- Mg3Pd4Cd2 in P-3m1, trigonal: MACE-MPA-0 (machine-learned potential) K_0 80 GPa
- AgCuBi in I4/mmm, tetragonal: PET-MAD-S 1.6 (machine-learned potential) K_0 73 GPa
- Cu2CdSiS2Se2 in C2, monoclinic: PBEsol K_0 77 GPa
- Nb3C4 in Immm: HSE06 K_0 283 GPa
- Pb3HgSe4 in P4/mmm: GFN1-xTB (tight binding) K_0 87 GPa
- Ca3Al3Ge2NbO14 in P321, trigonal: r2SCAN K_0 111 GPa
- ordered Si0.3Ge0.7 in I-4m2, tetragonal: PET-OMat-S (machine-learned potential) K_0 65 GPa
- RbBaP in F-43m, cubic: PBEsol K_0 25 GPa
- CrPt2Cd in P4/mmm, tetragonal: r2SCAN K_0 170 GPa
- CeIrAl4Ga2 in P4/mmm, tetragonal: r2SCAN K_0 106 GPa
- Ta2GaC in R-3m, rhombohedral: PET-MAD-S 1.6 (machine-learned potential) K_0 169 GPa
- ZnHg2S2Se in C2, monoclinic: PET-OMAD-S (machine-learned potential) K_0 28 GPa